DFT results

formula & functional & remark & inverse areal capacitance of the interface with ions held fixed [m²/F] & ΔEOT (frozen ions) [Å] \\
\hline
Ta₂O₅(100)/tetragonal MoO₂(101) stack & r²SCAN+rVV10 & an idealized interface; this method failed its lab check & 1.8 & 0.6 \\